[rev-vdW-DF2] hydroxylated α-Al2O3(0001), with 15.3 bridging OH per nm², band of the O-H stretch of hydrogen-bonded OH bonded to two Al and Ru (the lower in wavenumber of 2 such; one mode per cell) at the reacting site after the step O-H* + RuCp2 → O-Ru(C5H5)* + CpH, 1.4 nm² cell (remark: not checked against measurements; the product may have lower forms): infrared band strength per cell for out-of-plane polarisation = 12 km/mol